We ran PBE+U on BaSrTi2O6 (Fm-3m) (remark: doubtful: the cell and its end members may not have kept one structure) and found that its energy relative to the composition-weighted average of SrTiO3 and BaTiO3 in their Pm-3m forms is 7.004 meV/atom.